Calculated properties

Q: What does DFT-r2SCAN give for CaTlSbBr2Cl4 (C2, no. 5) (ε_[001] = -3%, uniaxial)?
A: The strain energy E_s is 0.938 meV atom⁻¹ and the uniaxial stress σ (positive in tension) is -0.297 GPa.

Task: estimate the PET-OMat-S (machine-learned potential) result for CuInSnSe4 (I-4, no. 82).
Answer: V/N 28 Å3/atom

Task: estimate the PET-MAD-S 1.6 (machine-learned potential) result for NaSrAlF6 (P312, no. 149) (remark: without LO-TO splitting).
Answer: top zone-centre optical mode 556 cm-1

Task: estimate the DFT-PBEsol result for CdY4Se7 (Cm, no. 8) (cell parameters taken from MgY4Se7) (remark: doubtful).
Answer: ε(0) 20

Task: estimate the HISS+SOC result for Na2HfTeO6 (R-3, no. 148) (remark: without LO-TO splitting).
Answer: top zone-centre optical mode 924 cm-1

Q: What does LAK give for L12 TiAl3 (biaxially strained by +1% in the (001) plane)?
A: The V/N is 16 Å3/atom.

Task: estimate the rev-vdW-DF2 result for ZnCdTe2 (Pmn21).
Answer: V/N 32 Å3/atom

Q: What does r²SCAN-L give for Al4PAs2Sb (P-4m2)?
A: The V/N is 24 Å3/atom.

Task: estimate the DFT-r2SCAN result for LaRu2Si2N (I4/mmm, no. 139) (under uniaxial strain of +3% in the [110] direction, other dimensions fixed).
Answer: mean nearest-neighbour distance 2.143 angstrom, shortest Si–X distance (X in the first shell) 1.747 angstrom and maximum first-shell Si–neighbour separation r_max 1.747 angstrom

Q: What does DFT-PBEsol give for Ga2AlAsSb2 (I-4m2, no. 119) (ε_[110] = -3%, uniaxial) (remark: without LO-TO splitting)?
A: The top zone-centre optical mode is 288 cm-1.

Task: estimate the MACE-MPA-0 (machine-learned potential) result for Li2TaNbO6 (Imm2, no. 44).
Answer: formation enthalpy -2.7 eV atom⁻¹

Q: What does DFT-PBEsol give for ScGe2NbO6 (Amm2, no. 38) (remark: without LO-TO splitting)?
A: The top zone-centre optical mode is 742 cm-1.